r²SCAN+U predicts that trigonal LiAgUCl6 (space group P-31c) has an electron effective mass of 22.00 m_0.

r²SCAN+rVV10 predicts that triclinic C12H14N4 (space group P-1) has an electron effective mass of 1.90 m_0.